Simulation summary

Crystal	Symmetry	Case	Method	Remark	Emission width at 300 K (electron capture at charge +1) [eV]
ordered In$_{0.25}$Al$_{0.75}$P	P$\bar{4}$3m	Ni interstitial defect, ordered alloy	DFT-HSE06	a lower state may be missing; this method missed its lab check on levels	0.25